Computed values

compound	system	functional	result
HI adsorbed on Si(111)-(1×1)-H with monolayer H termination of the top Si atoms	non-dissociative adsorption, θ = 0.87 nm⁻²	r2SCAN+rVV10	shortest nonbonded distance from adsorbate H to surface H 2.01 Å; largest change in I-H bond length on adsorption 0.007 Å
tricarbonyl(1,3-cyclohexadiene)ruthenium adsorbed on diamond(100)-(2×1), with one H on each dimer atom	non-dissociative adsorption, θ = 0.99 nm⁻²	r2SCAN+rVV10	shortest nonbonded distance from adsorbate H to surface H 2.16 Å